{"formula": "PbBrI", "sg": "R3m", "xc": "HSE06@PBE", "theoretical smallest direct gap [eV]": 3.111}
{"formula": "PdTe2", "sg": "Pa-3", "xc": "r2SCAN", "lattice constant a [Å]": 6.669, "density [g/cm³]": 8.099, "mean distance to the nearest neighbour [Å]": 2.761, "mean distance from Te to its 4 nearest neighbours [Å]": 2.803, "experiment": "PdTe2 (Cd(OH)2 (C6) type, P-3m1): density = 8.3 g/cm³ (single crystal, X-ray density)"}
{"formula": "mercury telluride", "sg": "No. 154", "case": "neutral fluorine in an interstitial position (Fᵢ), +2.25% biaxial (0001) strain, 24-atom supercell, Te-rich conditions", "xc": "PBE+D3", "remark": "doubtful: it includes the strain energy of another functional's geometry", "defect formation energy [eV]": -1.7}
{"formula": "ZrSiO4", "sg": "I41/amd", "case": "(110) surface, 4.7 Å film", "xc": "r2SCAN", "electron affinity [eV]": 3.7}
{"formula": "CaB2H8", "sg": "P42/m", "case": "Zn substituting for B, 25% Zn", "xc": "WC", "theoretical widest gap near the Fermi level [eV]": 2.034, "theoretical gap between filled and empty levels [eV]": 0.000}
{"formula": "SrMgO₂", "sg": "No. 62", "case": "(001) slab, 10.8-Å-thick slab", "xc": "SevenNet-l3i5 (machine-learned potential)", "surface energy [J/m²]": 1.0}
{"formula": "boron nitride", "sg": "No. 187", "case": "two-dimensional crystal, 3-layer-thick film", "xc": "rev-vdW-DF2", "cleavage energy [J/m²]": 0.4}
{"formula": "B2 ruthenium aluminide", "sg": "No. 221", "case": "neutral aluminum-on-ruthenium antisite (AlRu), calculated in a cell of 32 atoms", "xc": "MS2", "density of states within about 0.4 eV of the Fermi level [states/eV per atom]": 0.585}